Simulation summary

Calculations on an O vacancy near the interface of orthorhombic HfO₂(100) on amorphous SiO₂ (5.8 Å into the orthorhombic HfO2 from interface 1, total charge 0, reaction: among the atoms of the O vacancy + H2, a step that breaks Hf-H and forms Hf-H and Hf-H) with HISS (remark: one path at one site in one model; the start was held apart, and is no minimum; not checked against measurements) yield an energy of the initial state relative to the neutral site alone and H2 in the gas of -0.42 eV.